First-principles data

Within r²SCAN, MnCu3Al4 (space group P4/mmm, no. 123) is found to have a d_NN(Cu–Al) of 2.54 Å and a d_NN(Mn–Al) of 2.63 Å.
ZrTi (space group Pmma) was studied in r²SCAN, where its shortest Ti–Ti distance equals 2.99 Å and its d_NN(Zr–Ti) equals 3.00 Å.
C14H15BrClN3O3 (space group P-1, no. 2) was studied in r2SCAN+rVV10, where its d_NN(C–Br) equals 1.90 Å.
Li2PmCoH8 (space group P-3m1, no. 164) was studied in r²SCAN, where its d_NN(Co–H) equals 1.51 Å, its d_NN(Li–H) equals 2.00 Å and its d_NN(Pm–H) equals 2.41 Å.
Sr3Fe2GaO9 (space group P-3m1) was studied in r2SCAN+U, where its d_NN(Fe–O) equals 1.88 Å, its d_NN(Ga–O) equals 1.96 Å and its d_NN(Sr–O) equals 2.71 Å.
Sb2OTe2 (space group C2/m, no. 12) was studied in r2SCAN+rVV10, where its d_NN(Sb–O) equals 2.01 Å and its d_NN(Sb–Te) equals 2.80 Å.
Sc4CoRhCu2 (space group R-3m) was studied in r²SCAN, where its d_NN(Sc–Cu) equals 2.73 Å, its d_NN(Sc–Co) equals 2.76 Å and its d_NN(Sc–Rh) equals 2.79 Å.
Within r²SCAN, La3Al2Si2 (space group C2/m, no. 12) is found to have a d_NN(Al–Si) of 2.50 Å, a shortest Si–Si distance of 2.50 Å, a d_NN(La–Si) of 3.14 Å and a d_NN(La–Al) of 3.18 Å.